When a Zn atom (bonded to 5 O; 2.40 Å from the defect) at interstitial H (charge -1; as a hydroxyl; nearest metals Zn at 2.4 Å, Ga at 2.4 Å, Ga at 2.8 Å, Ga at 3.4 Å and Ga at 3.6 Å) in amorphous InGaZnO4 cooled from the melt at 270 K/ps is calculated with r²SCAN (remark: not checked against measurements; a learned potential made the glass; metals trap two of the electrons, and in HSE06 such forms are almost never as stable as charge +1; includes a lasting rearrangement of the glass; without the cell's charged background, about 0.2 eV higher per unit of positive charge; with the core hole its sign may differ), the initial-state ΔBE(Zn 1s) vs. the Zn mean in the defect-free film is -0.37 eV and the initial-state contribution to the Zn 1s binding energy shift, referenced to the same atom with no defect present is -0.27 eV.